Computed values

[DFT (r2SCAN)] monoclinic Cs₂SrCd₂O₄ (#12): electron effective mass along a direction 22° from the reciprocal axis c* = 0.26 mₑ, electron effective mass me* at 3° to [10−1] = 0.56 mₑ, electron effective mass along [010] = 0.59 mₑ
[r2SCAN+U] triclinic Li₂PbUBr₈ (#2): effective electron mass at 3° to the c direction = 13 mₑ